Simulation summary

| formula | system | functional | remark | surface segregation energy from a substitutional site in bulk Cu, solute at its most stable site on either fracture surface (negative if bound) [eV] |
|---|---|---|---|---|
| Ta at the [-111] Σ13 (431) symmetric tilt grain boundary in fcc Cu | area per solute atom of 0.98 nm² | r2SCAN meta-GGA | not checked against measurements | -0.48 |